| Crystal | Case | Functional | Remark | Electronic energy of the singlet relative to the quintet [eV] |
|---|---|---|---|---|
| gaseous NiO(OH)⁺ | quintet, cation of: hydroxooxonickel | r2SCAN-D4//ωB97X-D3(BJ) | the singlet is spin-contaminated, so the true gap may differ much; a ground state's spin is unsure | 0.23 |